First-principles data

Calculations on AgInClBr [Amm2] with rev-vdW-DF2 yield an a-axis length of 3.954 Å, a b lattice parameter of 4.074 Å, a mass density of 4.995 g/cm^3 and an average nearest-neighbour interatomic distance of 2.787 Å.
In the lab, unstrained ZnS (wurtzite 2H, P63mc) shows a = 3.818, c = 6.26 Å and a density of 4.09 g/cm³ (X-ray density). With DFT-r2SCAN, we obtain for 2H-zinc sulfide ((0001)-plane biaxial strain: +1%) an a-axis length of 3.841 Å, a unit-cell parameter c of 6.208 Å, a mass density of 4.079 g/cm^3, an average nearest-neighbour interatomic distance of 2.341 Å, a min. Zn–1NN distance of 2.341 Å and a maximum first-shell bond length around zinc of 2.346 Å.
With DFT-PBEsol, we obtain for rhombohedral TaTiC2 [R-3m] (uniaxially strained by -0.8% along [1-100]) an a-axis length of 3.082 Å, a unit-cell parameter c of 30.29 Å, a mass density of 10.07 g/cm^3, an average nearest-neighbour interatomic distance of 2.173 Å, a min. Ta–1NN distance of 2.186 Å and a maximum first-shell bond length around tantalum of 2.214 Å.
With DFT (LDA), we obtain for rhombohedral NdLaH6 [R-3m] ((0001)-plane biaxial strain: +1.5%) an a-axis length of 3.846 Å, a unit-cell parameter c of 18.49 Å, a mass density of 6.080 g/cm^3, an average nearest-neighbour interatomic distance of 2.272 Å, a min. La–1NN distance of 2.361 Å and a maximum first-shell bond length around lanthanum of 2.368 Å.